Relaxed structures from a DFT study of Ru(CH3NC(CH3)NCH2)(Me-amd) adsorbed on Al/Ru-terminated RuAl(110)

They can include metastable forms and reference structures, such as a clean host or a free molecule. Learned potentials proposed many of the starting structures, and made any amorphous part.

A slab (Al56C8H17N4Ru57), relaxed in rev-vdW-DF2 with the first 56 atoms held:
142
Lattice="14.6617 0 0 -4.8872 12.0953 0 0 0 25" pbc="T T F"
Al 3.665 0 6
Al 10.996 0 6
Ru 1.222 0.864 6
Ru 8.553 0.864 6
Al 6.109 1.728 6
Al 13.44 1.728 6
Ru 3.665 2.592 6
Ru 10.996 2.592 6
Al 1.222 3.456 6
Al 8.553 3.456 6
Ru -1.222 4.32 6
Ru 6.109 4.32 6
Al 3.665 5.184 6
Al 10.996 5.184 6
Ru 1.222 6.048 6
Ru 8.553 6.048 6
Al -1.222 6.912 6
Al 6.109 6.912 6
Ru 3.665 7.776 6
Ru 10.996 7.776 6
Al 1.222 8.639 6
Al 8.553 8.639 6
Ru -1.222 9.503 6
Ru 6.109 9.503 6
Al -3.665 10.367 6
Al 3.665 10.367 6
Ru 1.222 11.231 6
Ru 8.553 11.231 6
Al 0 0 8.116
Al 7.331 0 8.116
Ru 4.887 0.864 8.116
Ru 12.218 0.864 8.116
Al 2.444 1.728 8.116
Al 9.774 1.728 8.116
Ru 0 2.592 8.116
Ru 7.331 2.592 8.116
Al 4.887 3.456 8.116
Al 12.218 3.456 8.116
Ru 2.444 4.32 8.116
Ru 9.774 4.32 8.116
Al 0 5.184 8.116
Al 7.331 5.184 8.116
Ru -2.444 6.048 8.116
Ru 4.887 6.048 8.116
Al 2.444 6.912 8.116
Al 9.774 6.912 8.116
Ru 0 7.776 8.116
Ru 7.331 7.776 8.116
Al -2.444 8.639 8.116
Al 4.887 8.639 8.116
Ru 2.444 9.503 8.116
Ru 9.774 9.503 8.116
Al 0 10.367 8.116
Al 7.331 10.367 8.116
Ru -2.444 11.231 8.116
Ru 4.887 11.231 8.116
Al 11.008 0.019 10.206
Ru 1.194 0.863 10.192
Ru 8.547 0.857 10.223
Al 6.12 1.727 10.191
Al 13.42 1.738 10.202
Ru 3.665 2.588 10.237
Ru 10.98 2.623 10.235
Al 1.224 3.46 10.229
Ru -1.223 4.318 10.227
Ru 6.11 4.318 10.219
Al 10.996 5.184 10.229
Ru 1.233 6.023 10.24
Ru 8.563 6.054 10.239
Al -1.206 6.9 10.2
Al 6.109 6.923 10.18
Ru 3.674 7.765 10.212
Ru 11.024 7.782 10.191
Al 1.22 8.628 10.211
Al 8.586 8.656 10.173
Ru -1.222 9.494 10.205
Ru 6.125 9.515 10.207
Al -3.663 10.369 10.214
Al 3.66 10.359 10.198
Ru 1.197 11.226 10.207
Ru 8.557 11.24 10.204
Al -1.262 12.079 10.174
Al 8.538 3.45 10.3
Al 3.661 5.176 10.285
Ru 4.862 0.738 12.218
Ru 7.344 7.901 12.229
Ru 12.249 0.904 12.326
Al 2.38 1.723 12.262
Al 9.813 1.696 12.272
Ru -0.036 2.564 12.307
Al 4.908 3.367 12.264
Al 0.051 5.124 12.349
Al 7.3 5.279 12.259
Ru -2.411 6.074 12.312
Al 9.841 6.92 12.257
Al 2.406 6.954 12.298
Ru -0.038 7.731 12.321
Al -2.458 8.661 12.345
Al 4.867 8.668 12.315
Ru 2.435 9.513 12.302
Ru 9.768 9.492 12.304
Al 7.36 10.449 12.35
Ru -2.433 11.239 12.307
Ru 4.92 11.209 12.286
Al 2.476 12.043 12.309
Al -4.87 12.075 12.344
Al 12.162 3.514 12.354
Ru 4.89 6.142 12.383
Al -0.008 10.277 12.356
Ru 7.29 2.457 12.468
Ru 9.639 4.252 12.568
Ru 2.571 4.392 12.568
N 4.002 3.642 14.222
Ru 6.065 4.382 14.205
N 8.189 5.099 14.208
N 4.591 5.826 14.403
C 7.561 1.59 14.492
N 7.55 2.975 14.45
C 8.734 3.809 14.484
C 3.445 4.931 14.478
H 8.097 7.15 14.647
H 4.123 1.598 14.679
H 8.504 1.102 14.772
H 6.67 1.133 14.931
C 3.703 2.521 15.12
C 8.503 6.224 15.095
H 2.619 2.369 15.248
H 9.589 6.361 15.227
H 5.611 7.469 15.195
H 3.84 7.641 15.232
C 4.673 6.927 15.367
H 1.62 4.408 15.491
H 10.056 2.573 15.639
C 9.671 3.602 15.647
H 10.534 4.275 15.581
C 2.456 5.109 15.602
H 2.038 6.124 15.585
H 4.174 2.689 16.105
H 8.026 6.072 16.08
H 4.656 6.548 16.404
H 9.146 3.771 16.607
H 2.931 4.941 16.588

A slab (Al56C8H17N4Ru57), relaxed in rev-vdW-DF2 with the first 56 atoms held:
142
Lattice="14.6617 0 0 -4.8872 12.0953 0 0 0 25" pbc="T T F"
Al 3.665 0 6
Al 10.996 0 6
Ru 1.222 0.864 6
Ru 8.553 0.864 6
Al 6.109 1.728 6
Al 13.44 1.728 6
Ru 3.665 2.592 6
Ru 10.996 2.592 6
Al 1.222 3.456 6
Al 8.553 3.456 6
Ru -1.222 4.32 6
Ru 6.109 4.32 6
Al 3.665 5.184 6
Al 10.996 5.184 6
Ru 1.222 6.048 6
Ru 8.553 6.048 6
Al -1.222 6.912 6
Al 6.109 6.912 6
Ru 3.665 7.776 6
Ru 10.996 7.776 6
Al 1.222 8.639 6
Al 8.553 8.639 6
Ru -1.222 9.503 6
Ru 6.109 9.503 6
Al -3.665 10.367 6
Al 3.665 10.367 6
Ru 1.222 11.231 6
Ru 8.553 11.231 6
Al 0 0 8.116
Al 7.331 0 8.116
Ru 4.887 0.864 8.116
Ru 12.218 0.864 8.116
Al 2.444 1.728 8.116
Al 9.774 1.728 8.116
Ru 0 2.592 8.116
Ru 7.331 2.592 8.116
Al 4.887 3.456 8.116
Al 12.218 3.456 8.116
Ru 2.444 4.32 8.116
Ru 9.774 4.32 8.116
Al 0 5.184 8.116
Al 7.331 5.184 8.116
Ru -2.444 6.048 8.116
Ru 4.887 6.048 8.116
Al 2.444 6.912 8.116
Al 9.774 6.912 8.116
Ru 0 7.776 8.116
Ru 7.331 7.776 8.116
Al -2.444 8.639 8.116
Al 4.887 8.639 8.116
Ru 2.444 9.503 8.116
Ru 9.774 9.503 8.116
Al 0 10.367 8.116
Al 7.331 10.367 8.116
Ru -2.444 11.231 8.116
Ru 4.887 11.231 8.116
Al 3.66 0.007 10.205
Ru 1.215 0.875 10.235
Ru 8.534 0.856 10.2
Al 6.094 1.725 10.222
Al 13.444 1.721 10.246
Ru 3.656 2.598 10.215
Ru 10.957 2.568 10.167
Al 8.554 3.468 10.245
Ru 6.119 4.315 10.216
Ru -1.187 4.36 10.171
Al 3.681 5.186 10.216
Al 10.979 5.194 10.242
Ru 1.24 6.049 10.197
Ru 8.557 6.035 10.231
Al -1.212 6.925 10.238
Al 6.114 6.905 10.213
Ru 3.674 7.778 10.207
Ru 11.019 7.764 10.222
Al 1.227 8.639 10.214
Al 8.559 8.641 10.193
Ru -1.222 9.508 10.216
Ru 6.108 9.503 10.223
Al -3.673 10.363 10.197
Al 3.657 10.363 10.2
Ru 1.214 11.228 10.208
Ru 8.531 11.238 10.222
Al 6.106 12.091 10.23
Al 1.216 3.44 10.258
Al 12.221 3.478 11.958
Al 7.292 0.007 12.339
Ru 4.841 0.849 12.316
Al 2.407 1.748 12.344
Al 9.772 1.691 12.287
Ru 7.328 2.57 12.303
Al 4.898 3.443 12.349
Ru 2.475 4.345 12.307
Al 0.035 5.193 12.283
Al 7.36 5.175 12.345
Ru 4.918 6.048 12.318
Al 2.471 6.919 12.334
Al 9.768 6.905 12.268
Ru 0.038 7.777 12.299
Ru 7.343 7.82 12.296
Al -2.435 8.597 12.342
Ru 2.46 9.511 12.316
Ru 9.766 9.491 12.298
Ru -2.434 11.192 12.29
Ru 4.84 11.218 12.292
Al -4.872 12.074 12.27
Al 4.893 8.63 12.352
Al 0.014 10.355 12.352
Al 7.311 10.432 12.357
Ru 12.239 0.936 12.483
Ru -0.071 2.558 12.635
Ru 9.81 4.311 12.612
Ru -2.425 6.02 12.576
Ru 12.207 3.289 14.239
N 12.71 1.265 14.474
N 11.748 5.302 14.53
C -0.522 1.584 14.563
N -0.457 2.987 14.635
N 10.18 3.697 14.6
C 10.311 5.097 14.589
C -2.284 6.522 14.689
H -1.262 6.479 15.072
H -2.882 7.358 15.065
H -4.566 11.754 15.084
H 9.198 1.956 15.22
H 9.564 7.044 15.169
H 1.426 1.026 15.29
H 0.383 4.776 15.321
H 11.062 0.343 15.371
C 0.379 0.713 15.398
H 8.216 3.43 15.38
H 8.432 5.714 15.431
C 12.14 0.441 15.548
C 9.234 3.021 15.484
H 1.464 3.371 15.455
C 9.493 5.989 15.479
H 7.69 11.524 15.546
C 0.419 3.703 15.557
H 0.1 0.77 16.467
H 12.308 0.906 16.537
H 9.569 3.12 16.533
H 9.843 5.909 16.525
H 0.078 3.548 16.595

A slab (Al56C8H17N4Ru57), relaxed in rev-vdW-DF2 with the first 56 atoms held:
142
Lattice="14.6617 0 0 -4.8872 12.0953 0 0 0 25" pbc="T T F"
Al 3.665 0 6
Al 10.996 0 6
Ru 1.222 0.864 6
Ru 8.553 0.864 6
Al 6.109 1.728 6
Al 13.44 1.728 6
Ru 3.665 2.592 6
Ru 10.996 2.592 6
Al 1.222 3.456 6
Al 8.553 3.456 6
Ru -1.222 4.32 6
Ru 6.109 4.32 6
Al 3.665 5.184 6
Al 10.996 5.184 6
Ru 1.222 6.048 6
Ru 8.553 6.048 6
Al -1.222 6.912 6
Al 6.109 6.912 6
Ru 3.665 7.776 6
Ru 10.996 7.776 6
Al 1.222 8.639 6
Al 8.553 8.639 6
Ru -1.222 9.503 6
Ru 6.109 9.503 6
Al -3.665 10.367 6
Al 3.665 10.367 6
Ru 1.222 11.231 6
Ru 8.553 11.231 6
Al 0 0 8.116
Al 7.331 0 8.116
Ru 4.887 0.864 8.116
Ru 12.218 0.864 8.116
Al 2.444 1.728 8.116
Al 9.774 1.728 8.116
Ru 0 2.592 8.116
Ru 7.331 2.592 8.116
Al 4.887 3.456 8.116
Al 12.218 3.456 8.116
Ru 2.444 4.32 8.116
Ru 9.774 4.32 8.116
Al 0 5.184 8.116
Al 7.331 5.184 8.116
Ru -2.444 6.048 8.116
Ru 4.887 6.048 8.116
Al 2.444 6.912 8.116
Al 9.774 6.912 8.116
Ru 0 7.776 8.116
Ru 7.331 7.776 8.116
Al -2.444 8.639 8.116
Al 4.887 8.639 8.116
Ru 2.444 9.503 8.116
Ru 9.774 9.503 8.116
Al 0 10.367 8.116
Al 7.331 10.367 8.116
Ru -2.444 11.231 8.116
Ru 4.887 11.231 8.116
Al 11.003 0.006 10.217
Ru 1.219 0.873 10.221
Ru 8.55 0.861 10.218
Al 6.105 1.732 10.195
Al 13.427 1.718 10.2
Ru 3.652 2.598 10.23
Ru 10.985 2.59 10.207
Al 1.236 3.464 10.245
Al 8.541 3.458 10.203
Ru -1.233 4.304 10.197
Ru 6.098 4.331 10.223
Al 10.987 5.181 10.222
Ru 1.172 6.036 10.173
Ru 8.549 6.055 10.215
Al -1.238 6.907 10.239
Al 6.105 6.903 10.242
Ru 3.699 7.807 10.166
Ru 10.997 7.776 10.217
Al 8.565 8.646 10.208
Al 1.223 8.657 10.236
Ru -1.209 9.477 10.223
Ru 6.126 9.514 10.197
Al -3.649 10.368 10.213
Al 3.655 10.37 10.248
Ru 1.235 11.226 10.24
Ru 8.565 11.232 10.207
Al -1.222 12.092 10.194
Al 3.667 5.172 10.252
Al 2.437 6.918 11.973
Ru 4.883 0.875 12.293
Ru 12.236 0.873 12.323
Al 9.78 1.708 12.346
Ru -0.058 2.572 12.289
Ru 7.322 2.558 12.298
Al 4.882 3.463 12.309
Al 12.17 3.471 12.333
Ru 9.719 4.3 12.309
Al -0.035 5.148 12.273
Al 7.29 5.201 12.329
Ru 12.195 6.04 12.305
Ru 7.364 7.81 12.293
Al -2.397 8.646 12.344
Al 4.919 8.638 12.268
Ru 9.819 9.495 12.31
Al 0.006 10.367 12.272
Al 7.375 10.377 12.34
Ru 4.935 11.216 12.3
Ru -2.409 11.268 12.303
Al 2.475 12.047 12.348
Al -4.872 12.076 12.346
Al 2.416 1.8 12.357
Al 9.776 6.897 12.358
Ru 2.466 4.405 12.509
Ru 4.836 6.047 12.471
Ru 0.032 7.724 12.596
Ru 2.428 9.451 12.631
Ru 2.703 6.975 14.288
N 0.867 7.946 14.545
N 2.584 4.835 14.606
N 4.601 6.029 14.574
N 2.836 9.023 14.641
C 1.453 9.275 14.59
C -0.477 7.668 14.706
H 6.134 7.442 14.783
H 0.584 4.26 14.864
H -0.71 6.669 15.081
H -1.119 8.469 15.089
H -0.232 10.529 15.122
C 3.685 5.29 15.306
H 4.769 9.536 15.258
C 1.514 4.254 15.444
C 5.681 6.637 15.376
C 0.8 10.323 15.447
H 3.591 10.858 15.404
H 1.347 11.272 15.382
C 3.728 9.771 15.52
H 6.467 5.89 15.578
H 1.746 3.203 15.68
H 5.305 7.047 16.328
H 1.37 4.826 16.376
H 0.773 9.991 16.502
H 3.544 9.485 16.571
C 3.971 4.859 16.721
H 5.046 4.668 16.839
H 3.436 3.932 16.954
H 3.681 5.615 17.464

A slab (Al56C8H17N4Ru57), relaxed in rev-vdW-DF2 with the first 56 atoms held:
142
Lattice="14.6617 0 0 -4.8872 12.0953 0 0 0 25" pbc="T T F"
Al 3.665 0 6
Al 10.996 0 6
Ru 1.222 0.864 6
Ru 8.553 0.864 6
Al 6.109 1.728 6
Al 13.44 1.728 6
Ru 3.665 2.592 6
Ru 10.996 2.592 6
Al 1.222 3.456 6
Al 8.553 3.456 6
Ru -1.222 4.32 6
Ru 6.109 4.32 6
Al 3.665 5.184 6
Al 10.996 5.184 6
Ru 1.222 6.048 6
Ru 8.553 6.048 6
Al -1.222 6.912 6
Al 6.109 6.912 6
Ru 3.665 7.776 6
Ru 10.996 7.776 6
Al 1.222 8.639 6
Al 8.553 8.639 6
Ru -1.222 9.503 6
Ru 6.109 9.503 6
Al -3.665 10.367 6
Al 3.665 10.367 6
Ru 1.222 11.231 6
Ru 8.553 11.231 6
Al 0 0 8.116
Al 7.331 0 8.116
Ru 4.887 0.864 8.116
Ru 12.218 0.864 8.116
Al 2.444 1.728 8.116
Al 9.774 1.728 8.116
Ru 0 2.592 8.116
Ru 7.331 2.592 8.116
Al 4.887 3.456 8.116
Al 12.218 3.456 8.116
Ru 2.444 4.32 8.116
Ru 9.774 4.32 8.116
Al 0 5.184 8.116
Al 7.331 5.184 8.116
Ru -2.444 6.048 8.116
Ru 4.887 6.048 8.116
Al 2.444 6.912 8.116
Al 9.774 6.912 8.116
Ru 0 7.776 8.116
Ru 7.331 7.776 8.116
Al -2.444 8.639 8.116
Al 4.887 8.639 8.116
Ru 2.444 9.503 8.116
Ru 9.774 9.503 8.116
Al 0 10.367 8.116
Al 7.331 10.367 8.116
Ru -2.444 11.231 8.116
Ru 4.887 11.231 8.116
Al 3.661 0.005 10.208
Ru 1.223 0.89 10.211
Ru 8.554 0.854 10.209
Al 6.117 1.732 10.207
Al 13.429 1.733 10.195
Ru 3.668 2.592 10.209
Ru 10.985 2.592 10.216
Al 8.529 3.441 10.182
Al 1.223 3.469 10.213
Ru -1.231 4.337 10.229
Ru 6.085 4.313 10.185
Al 3.654 5.187 10.205
Al 11.005 5.183 10.201
Ru 8.545 6.042 10.231
Ru 1.214 6.053 10.218
Al 6.106 6.911 10.217
Ru 3.669 7.772 10.215
Ru 10.978 7.783 10.217
Al 1.23 8.636 10.209
Ru -1.201 9.507 10.216
Ru 6.114 9.481 10.237
Al -3.64 10.408 10.222
Al 3.675 10.36 10.194
Ru 1.233 11.238 10.205
Ru 8.567 11.221 10.215
Al 6.112 12.087 10.213
Al -1.227 6.913 10.274
Al 8.534 8.63 10.264
Ru 9.772 4.218 12.249
Al 7.276 5.162 12.248
Al -2.463 8.729 12.21
Al 0.032 0.005 12.303
Ru 4.9 0.88 12.285
Ru 12.236 0.903 12.301
Al 2.448 1.758 12.339
Ru -0.005 2.571 12.298
Ru 7.35 2.596 12.307
Al 4.902 3.447 12.339
Al 12.232 3.496 12.34
Ru 2.456 4.339 12.316
Al 0.024 5.15 12.314
Ru 4.873 6.022 12.305
Al 9.782 6.807 12.263
Al 2.436 6.928 12.333
Al 4.92 8.591 12.345
Ru 2.468 9.514 12.292
Al 0.04 10.359 12.311
Al 7.279 10.429 12.29
Ru 4.843 11.195 12.315
Al 7.311 0.008 12.354
Al 9.777 1.65 12.355
Ru -0.017 7.768 12.424
Ru 9.722 9.555 12.364
Ru -2.36 11.28 12.377
Ru -2.408 6.091 12.489
Ru 7.413 7.824 12.519
N 8.869 7.036 14.165
Ru 10.922 7.933 14.212
C -1.724 10.304 14.34
N -2.015 6.725 14.395
C -1.067 7.87 14.399
C 8.245 8.292 14.438
N 9.332 9.259 14.375
N -2.028 8.936 14.466
H 9.123 4.999 14.615
H -0.731 10.546 14.754
H -2.491 10.942 14.811
C 8.616 5.886 15.043
H 7.543 5.653 15.139
H 8.402 10.981 15.216
H 10.177 10.995 15.194
H 11.966 4.998 15.362
H 0.687 7.029 15.378
H 6.464 7.628 15.445
H 0.633 8.795 15.354
C 9.302 10.354 15.35
H -0.93 5.24 15.471
C -1.909 5.752 15.487
C 0.017 7.894 15.467
C 7.25 8.383 15.569
H 6.763 9.366 15.575
H 9.044 6.074 16.044
H 9.318 9.964 16.383
H -2.036 6.247 16.466
H -0.43 7.901 16.479
H 7.738 8.226 16.551
